First-principles data

Compound  Space group  Case  Functional  Remark  V/N [Å^3/atom]
ordered Mg0.25Zn0.75O  Pmm2  -2% (001) biaxial strain  rigid-ion Morse (force field)  -  12
Al8Cr4Lu  I4/mmm  4 GPa  SevenNet-l3i5 (machine-learned potential)  -  15
Co2MgCd3O6  P31m  -  PET-OMat-S (machine-learned potential)  not the ground state  15
AlGaPSb  Pmm2  -  PET-OMat-S (machine-learned potential)  -  25